Calculated properties

Crystal & Symmetry & Theory & Mean distance from B to its 10 nearest neighbours [Å] & Mean distance from C to its 10 nearest neighbours [Å] \\
\hline
B3CCr8 & C2, #5 & r²SCAN & 2.160 & 2.145 \\